According to DFT (r2SCAN), monoclinic Cs2As4O7 (C2, no. 5) has a D_calc of 3.83 g/cc, an energy relative to the most stable decomposition products of 9 meV atom⁻¹ and an E_coh per atom of 3.99 eV/atom. At the r2SCAN+rVV10 level, rhombohedral Zr2SBr2 (R-3m, no. 166) shows a D_calc of 5.38 g/cc, an E_coh per atom of 5.18 eV/atom and an electronic DOS g(EF) of 0.30 per eV per atom. At the r2SCAN+rVV10 level, trigonal CsBeVO4 (P-3m1, no. 164) shows a D_calc of 4.06 g/cc and an E_coh per atom of 5.71 eV/atom. Experimentally, Nd2PdO4 (I4/mmm) has a density of 7.654 g/cm³ (X-ray density, X-ray powder diffraction). According to DFT (r2SCAN), Nd2PdO4 (I4/mmm) has a D_calc of 7.68 g/cc, an energy relative to the most stable decomposition products of 55 meV atom⁻¹ and an electronic DOS g(EF) of 0.34 per eV per atom. According to DFT (r2SCAN), cubic ScCu4Au (F-43m, no. 216) has a D_calc of 10.00 g/cc, an energy relative to the most stable decomposition products of -26 meV atom⁻¹, an E_coh per atom of 4.17 eV/atom and an electronic DOS g(EF) of 0.54 per eV per atom. At the DFT (r2SCAN) level, orthorhombic NiFe2S4 (Imma, no. 74) shows a D_calc of 4.20 g/cc, an energy relative to the most stable decomposition products of -6 meV atom⁻¹, an E_coh per atom of 4.22 eV/atom and an electronic DOS g(EF) of 0.17 per eV per atom. At the r2SCAN+rVV10 level, rhombohedral SnBiAsTe (R-3m, no. 166) shows a D_calc of 7.64 g/cc, an energy relative to the most stable decomposition products of 24 meV atom⁻¹, an E_coh per atom of 3.03 eV/atom and an electronic DOS g(EF) of 0.03 per eV per atom. At the r2SCAN+rVV10 level, tetragonal Na2Au (I4/mcm, no. 140) shows a D_calc of 5.50 g/cc, an energy relative to the most stable decomposition products of -8 meV atom⁻¹, an E_coh per atom of 2.26 eV/atom and an electronic DOS g(EF) of 0.29 per eV per atom. According to DFT (r2SCAN), tetragonal Sr2Mn3Bi2O2 (I4/mmm, no. 139) has a D_calc of 7.00 g/cc, an energy relative to the most stable decomposition products of 4 meV atom⁻¹, an E_coh per atom of 3.98 eV/atom and an electronic DOS g(EF) of 0.18 per eV per atom. According to DFT (r2SCAN), orthorhombic Si2As2H (Pbam, no. 55) has a D_calc of 3.22 g/cc, an energy relative to the most stable decomposition products of 58 meV atom⁻¹ and an E_coh per atom of 3.52 eV/atom. In the lab, K2Cu(CO3)2 (Fdd2) shows a density of 2.79 g/cm³ (single crystal). According to DFT (r2SCAN), monoclinic K2Cu(CO3)2 (C2/m, no. 12) has a D_calc of 2.89 g/cc, an energy relative to the most stable decomposition products of 18 meV atom⁻¹ and an E_coh per atom of 5.04 eV/atom. At the DFT (r2SCAN) level, hexagonal NaTaSe2 (P-6m2, no. 187) shows a D_calc of 7.40 g/cc and an E_coh per atom of 4.61 eV/atom. When SnTe (rock salt, Fm-3m) is measured, the density is 6.44 g/cm³ (300 K). At the rev-vdW-DF2 level, orthorhombic SnTe (Pnma, no. 62) shows a D_calc of 6.38 g/cc, an energy relative to the most stable decomposition products of 26 meV atom⁻¹ and an electronic DOS g(EF) of 0.01 per eV per atom. At the DFT (r2SCAN) level, orthorhombic Dy3Au4Si4 (Immm, no. 71) shows a D_calc of 10.72 g/cc and an electronic DOS g(EF) of 0.319 per eV per atom. At the rev-vdW-DF2 level, half-Heusler HfRhSb shows a D_calc of 10.89 g/cc and an energy relative to the most stable decomposition products of -239 meV atom⁻¹. At the r2SCAN+rVV10 level, tetragonal KVO2 (I-42d, no. 122) shows a D_calc of 3.34 g/cc, an energy relative to the most stable decomposition products of 100 meV atom⁻¹, an E_coh per atom of 5.15 eV/atom and an electronic DOS g(EF) of 0.02 per eV per atom. According to DFT (r2SCAN), orthorhombic Cs2Co3S4 (Ibam, no. 72) has a D_calc of 4.29 g/cc, an energy relative to the most stable decomposition products of -46 meV atom⁻¹ and an E_coh per atom of 3.90 eV/atom. At the r2SCAN+rVV10 level, monoclinic NaOsWO6 (P21/m, no. 11) shows a D_calc of 7.65 g/cc, an energy relative to the most stable decomposition products of 17 meV atom⁻¹, an E_coh per atom of 5.77 eV/atom and an electronic DOS g(EF) of 0.13 per eV per atom. According to DFT (r2SCAN), tetragonal TiNi2Al5 (P4/mmm, no. 123) has a D_calc of 4.54 g/cc, an energy relative to the most stable decomposition products of 57 meV atom⁻¹, an E_coh per atom of 4.51 eV/atom and an electronic DOS g(EF) of 0.54 per eV per atom. At the r2SCAN+rVV10 level, NaZn2GaSe4 (R-3m) shows a D_calc of 5.11 g/cc, an energy relative to the most stable decomposition products of 76 meV atom⁻¹ and an E_coh per atom of 3.13 eV/atom. At the DFT (r2SCAN) level, orthorhombic Co3V3O8 (Imm2, no. 44) shows a D_calc of 5.23 g/cc, an energy relative to the most stable decomposition products of 51 meV atom⁻¹, an E_coh per atom of 5.63 eV/atom and an electronic DOS g(EF) of 0.24 per eV per atom. At the DFT (r2SCAN) level, CdSeSO7 (P-1) shows a D_calc of 3.32 g/cc and an E_coh per atom of 3.73 eV/atom. At the DFT (r2SCAN) level, tetragonal SrYbF4 (I41/amd, no. 141) shows a D_calc of 6.15 g/cc, an energy relative to the most stable decomposition products of 6 meV atom⁻¹ and an E_coh per atom of 5.35 eV/atom. At the r2SCAN+D4 level, monoclinic LaVON2 (Pc, no. 7) shows a D_calc of 6.47 g/cc.